Computed values

At the LAK ΔSCF on r2SCAN geometries level, a Ga atom (with a share of the trapped electrons; neighbours O at 1.84, 1.97 and 2.02 Å; nearest metal Zn at 2.33 Å; 2.67 Å from the defect) at interstitial H (charge -1; as a hydroxyl; nearest metals Zn at 2.4 Å, Zn at 2.4 Å, Zn at 2.5 Å, Zn at 2.6 Å and Ga at 2.7 Å) in amorphous Ga-Zn-O with Ga:Zn = 1:1 (remark: not checked against measurements; a learned potential made the glass; metals trap two of the electrons; includes a lasting rearrangement of the glass; without the cell's charged background, about 0.2 eV higher per unit of positive charge) shows a Ga 2p core-level binding energy shift relative to the Ga average in the defect-free film of -0.82 eV. According to HSE06 ΔSCF on r2SCAN geometries, a Ga atom (neighbours O at 1.83, 1.84, 1.85 and 1.88 Å; nearest metal Zn at 3.09 Å; 2.07 Å from the defect) at an O vacancy (charge +2; the missing O was bonded to 3 Ga; nearest metals Ga at 2.1 Å, Ga at 2.1 Å, Ga at 2.6 Å, Ga at 2.8 Å and Zn at 2.9 Å) in amorphous Ga-Zn-O with Ga:Zn = 2:1 (remark: not checked against measurements; a learned potential made the glass; without the cell's charged background, about 0.2 eV higher per unit of positive charge) has a Ga 2p core-level binding energy shift relative to the Ga average in the defect-free film of 0.60 eV. At the HSE06 ΔSCF on r2SCAN geometries level, the $\mathrm{V_{Ga}}$-$\mathrm{H_{i}}$ associate in cubic GaSb (charge -2, atom: Ga with 4 Sb at 2.63 to 2.69 Å, 4.2 Å from the defect) (remark: such values missed their lab check, which had only other elements; one k-point can split like atoms by about 0.3 eV) shows a binding-energy shift of the Ga 2p photoemission peak from its position in the defect-free material of -0.52 eV. According to HSE06 ΔSCF on r2SCAN geometries, the nearest metal to an H on metal at interstitial H (charge -1) in underdense amorphous InGaZnO$_{4}$ of density 5.53 g/cm³ (remark: not checked against measurements; a learned potential made the glass; without the cell's charged background, about 0.2 eV higher per unit of positive charge; most sites include a lasting rearrangement of the glass; most sites probably have a lower form) has a Ga 2p core-level shift (CLS) averaged over 8 Ga sites and referenced to the mean Ga binding energy in the defect-free film of -0.18 eV, a lower end of the range of Ga 2p binding-energy shifts ΔE$_{b}$ at 8 Ga sites (zero at the Ga mean of the film without defects) of -0.47 eV, a Ga 2p core-level binding energy shift relative to the Ga average in the defect-free film (maximum over 8 sites where the atom is Ga) of 0.16 eV and a Ga 2p XPS binding energy shift from the gallium average of the defect-free film, mean of the 4 sites coordinated to 3 O and 1 H of -0.11 eV.